Computed values

gaseous ScF, name: scandium monofluoride by PBE0-D3(BJ)//ωB97X-D3(BJ) (remark: not checked against measurements; not a one-electron transition, so may not be a spectrum's first strong band) → IE_v 6.43 eV
gaseous GaH2Ph, name: dihydrido(phenyl)gallium by r2SCAN-D4//ωB97X-D3(BJ) (remark: not checked against measurements) → IE_v 9.15 eV, AIE 8.68 eV, vertical EA 0.49 eV, EA_adiab 0.58 eV, VDE of the anion 1.13 eV
gaseous MgCl(OEt), name: chloro(ethoxo)magnesium by r2SCAN-D4//ωB97X-D3(BJ) (remark: not checked against measurements) → IE_v 9.32 eV, AIE 9.00 eV, vertical EA 0.29 eV, EA_adiab 0.85 eV, VDE of the anion 1.72 eV
gaseous Sn(SH)2, name: bis(sulfanyl)tin by B2GP-PLYP-D3(BJ)//ωB97X-D3(BJ) (remark: not checked against measurements) → IE_v 9.03 eV, AIE 8.81 eV, vertical EA 0.78 eV, EA_adiab 1.11 eV, VDE of the anion 1.45 eV
gaseous HfPhCl3, name: trichloro(phenyl)hafnium by ωB97M-V//ωB97X-D3(BJ) (remark: not checked against measurements) → IE_v 9.41 eV, AIE 8.99 eV, vertical EA 0.69 eV, EA_adiab 0.98 eV, VDE of the anion 1.83 eV
gaseous Ca(O2CH)2, name: bis(formato)calcium by PBE0-D3(BJ)//ωB97X-D3(BJ) (remark: not checked against measurements) → IE_v 10.42 eV, adiabatic ionization energy (rearranged cation) 9.75 eV, EA_adiab 0.37 eV, VDE of the anion 0.77 eV
gaseous P(tBu), name: (tert-butyl)phosphorus by r2SCAN-D4//ωB97X-D3(BJ) (remark: not checked against measurements) → IE_v 8.75 eV, adiabatic ionization energy (rearranged cation) 6.99 eV, vertical EA 0.69 eV, EA_adiab 0.80 eV, VDE of the anion 0.80 eV
gaseous MoCl5(NHtBu), name: (tert-butylamido)pentachloromolybdenum by ωB97M-V//ωB97X-D3(BJ) (remark: not checked against measurements; the neutral has a lower form) → IE_v 9.96 eV
gaseous SeH(OEt), name: ethoxohydridoselenium by r2SCAN-D4//ωB97X-D3(BJ) (remark: not checked against measurements) → IE_v 8.96 eV, EA_adiab 0.86 eV, VDE of the anion 2.21 eV
gaseous AlH3(py), name: trihydrido(pyridine)aluminium by PBE0-D3(BJ)//ωB97X-D3(BJ) (remark: not checked against measurements) → IE_v 9.20 eV, AIE 8.15 eV, vertical EA 0.46 eV, EA_adiab 0.89 eV, VDE of the anion 1.13 eV
gaseous AlMe(CF3), name: methyl(trifluoromethyl)aluminium by B2GP-PLYP-D3(BJ)//ωB97X-D3(BJ) (remark: not checked against measurements) → IE_v 8.12 eV, adiabatic ionization energy (rearranged cation) 5.76 eV, vertical EA 1.24 eV, EA_adiab 1.64 eV, VDE of the anion 1.97 eV
gaseous TiOF, name: fluorooxotitanium by CCSD(T)//ωB97X-D3(BJ) (remark: not checked against measurements) → IE_v 8.19 eV, AIE 7.65 eV, vertical EA 1.32 eV